Calculations on a substitutional Ru atom in cubic diamond (C) (net spin 1 μB at charge +1 and 0 μB at charge 0) with HISS (remark: such values missed their lab check) yield a vertical optical emission energy, conduction band to defect, charge +1 before capture of 5.54 eV, a vertical electron photoionization energy of the defect in charge state 0 of 5.65 eV, a vertical optical emission energy, defect to valence band, charge 0 before capture of 0.37 eV and an E$_{opt}$ (vertical), hole photoionization to the valence band from charge +1 of 0.47 eV.